Computed values

| Crystal | Case | Theory | Remark | Result |
|---|---|---|---|---|
| reaction SiH3(CH3) + HF → SiH2F(CH3) + H2 in aqueous solution | undissociated molecules at 1 mol/L in pure water, no explicit solvent | LC-ωPBE-D3(BJ)/SMD//B3LYP-D4 | checked against only a few measurements; the continuum hydrates HF too weakly | Gibbs energy of reaction at 25 °C -97.0 kJ/mol |
| the aqueous reaction SiF2(OH)(CH3) + H3PO4 → CH4 + SiF2(OH)(OP(O)(OH)2) | undissociated molecules at 1 mol/L in pure water, no explicit solvent | DLPNO-CCSD(T)/CBS//B3LYP-D4 plus ωB97M-V/SMD solvation | checked against only a few measurements | Gibbs energy of reaction at 25 °C -71.4 kJ/mol |
| aqueous reaction H3PO4 + In(OH)2(NHInF2(H2O))(H2O) → P(O)(OH)2(OInF2(H2O)) + In(OH)2(NH2)(H2O) | undissociated molecules at 1 mol/L in pure water, no explicit solvent | PBE0-D3(BJ)/SMD//B3LYP-D4 | checked against only a few measurements | Gibbs energy of reaction at 25 °C -20.0 kJ/mol |
| the aqueous reaction S(O)2(OH)(OOH) + SiH(SiH3)(OSiH3)2 → H2SO4 + Si(OH)(SiH3)(OSiH3)2 | undissociated molecules at 1 mol/L in pure water, no explicit solvent | DLPNO-CCSD(T)/CBS//B3LYP-D4 plus ωB97M-V/SMD solvation | checked against only a few measurements | Gibbs energy of reaction at 25 °C -480.3 kJ/mol |
| the aqueous reaction Si(NH2)2(OSiH3)(NHSiH3) + H2O2 → SiH3(NH2) + Si(NH2)2(OOH)(OSiH3) | undissociated molecules at 1 mol/L in pure water, no explicit solvent | PBE0-D3(BJ)/SMD//B3LYP-D4 | checked against only a few measurements | Gibbs energy of reaction at 25 °C -14.1 kJ/mol |
| the aqueous reaction H2O + Si(OH)2(CH2OH)(OSiH3) → Si(OH)3(CH2OH) + SiH3(OH) | undissociated molecules at 1 mol/L in pure water, no explicit solvent | LC-ωPBE-D3(BJ)/SMD//B3LYP-D4 | checked against only a few measurements | Gibbs energy of reaction at 25 °C 8.1 kJ/mol |
| the aqueous reaction HF + Si(OH)3(Ge(GeH3)3) → SiF(OH)3 + GeH(GeH3)3 | undissociated molecules at 1 mol/L in pure water, no explicit solvent | ωB97M-V/C-PCM//B3LYP-D4 | checked against only a few measurements | Gibbs energy of reaction at 25 °C -139.8 kJ/mol |
| reaction HOCl + GeH(GeH3)3 → HCl + Ge(OH)(GeH3)3 in aqueous solution | undissociated molecules at 1 mol/L in pure water, no explicit solvent | ωB97M-V/SMD//B3LYP-D4 | checked against only a few measurements | Gibbs energy of reaction at 25 °C -263.5 kJ/mol; electronic energy of reaction -268.5 kJ/mol |
| reaction between H2O2 and Sc(OH)2(OScCl2(H2O))(H2O) in water yielding ScCl2(OOH)(H2O) and Sc(OH)3(H2O) | undissociated molecules at 1 mol/L in pure water, no explicit solvent | PBE0-D3(BJ)/SMD//B3LYP-D4 | checked against only a few measurements | Gibbs energy of reaction at 25 °C 29.0 kJ/mol |
| aqueous reaction H2O2 + H16GeOSi9 (SMILES [OH][Ge]12[SiH2][SiH]3[SiH2][SiH]([SiH2][SiH]([SiH2]3)[SiH2]1)[SiH2]2) → H2O + H16GeO2Si9 (SMILES [OH][Ge]12[O][SiH2][SiH]3[SiH2][SiH]([SiH2][SiH]([SiH2]3)[SiH2]1)[SiH2]2) | undissociated molecules at 1 mol/L in pure water, no explicit solvent | r2SCAN-D4/SMD//B3LYP-D4 | checked against only a few measurements | Gibbs energy of reaction at 25 °C -414.0 kJ/mol |
| reaction S(O)2(OH)(OOH) + SiH(SiH3)2(OSiH3) → H2SO4 + SiH(SiH3)(OSiH3)2 in aqueous solution | undissociated molecules at 1 mol/L in pure water, no explicit solvent | ωB97M-V/SMD//B3LYP-D4 | checked against only a few measurements | Gibbs energy of reaction at 25 °C -550.3 kJ/mol; electronic energy of reaction -555.3 kJ/mol |
| the aqueous reaction H2O2 + AlCl2(PH2)(H2O) → H2O + AlCl2(OPH2)(H2O) | undissociated molecules at 1 mol/L in pure water, no explicit solvent | r2SCAN-D4/SMD//B3LYP-D4 | checked against only a few measurements | Gibbs energy of reaction at 25 °C -397.9 kJ/mol |
| reaction between H2O2 and Al(OH)2(OAlCl2(H2O))(H2O) in water yielding AlCl2(OOH)(H2O) and Al(OH)3(H2O) | undissociated molecules at 1 mol/L in pure water, no explicit solvent | r2SCAN-D4/SMD//B3LYP-D4 | checked against only a few measurements | Gibbs energy of reaction at 25 °C 60.6 kJ/mol |
| aqueous reaction H10F2N4Si4 (SMILES F[Si]1(F)N[SiH2]N[SiH2]N[SiH2]N1) + H2O → SiF2(OH)(NHSiH2NHSiH2NHSiH2NH2) | undissociated molecules at 1 mol/L in pure water, no explicit solvent | PBE0-D3(BJ)/SMD//B3LYP-D4 | checked against only a few measurements | Gibbs energy of reaction at 25 °C -22.9 kJ/mol |
| reaction of SiF3(Ge(GeH3)3) with HF in water to yield SiF4 and GeH(GeH3)3 | undissociated molecules at 1 mol/L in pure water, no explicit solvent | PBE0-D3(BJ)/SMD//B3LYP-D4 | checked against only a few measurements; the continuum hydrates HF too weakly | Gibbs energy of reaction at 25 °C -85.7 kJ/mol |
| reaction of ZrF3(OSi(OH)3) with HF in water to yield Si(OH)4 and ZrF4 | undissociated molecules at 1 mol/L in pure water, no explicit solvent | LC-ωPBE-D3(BJ)/SMD//B3LYP-D4 | checked against only a few measurements; the continuum hydrates HF too weakly | Gibbs energy of reaction at 25 °C -39.8 kJ/mol |
| aqueous reaction HF + [SiF3(OAl(OH)3)]⁻ → SiF4 + [Al(OH)4]⁻ | undissociated molecules at 1 mol/L in pure water, no explicit solvent | ωB97M-V/C-PCM//B3LYP-D4 | checked against only a few measurements; continuum solvation is poor at so high a charge | Gibbs energy of reaction at 25 °C 38.6 kJ/mol |
| the aqueous reaction HF + Hf(OH)3(OHfF3) → HfF4 + Hf(OH)4 | undissociated molecules at 1 mol/L in pure water, no explicit solvent | r2SCAN-D4/SMD//B3LYP-D4 | checked against only a few measurements; the continuum hydrates HF too weakly | Gibbs energy of reaction at 25 °C -33.5 kJ/mol |
| reaction H2O2 + SiF(OH)3 → H2O + SiF(OH)2(OOH) in aqueous solution | undissociated molecules at 1 mol/L in pure water, no explicit solvent | ωB97M-V/C-PCM//B3LYP-D4 | checked against only a few measurements | Gibbs energy of reaction at 25 °C 29.5 kJ/mol |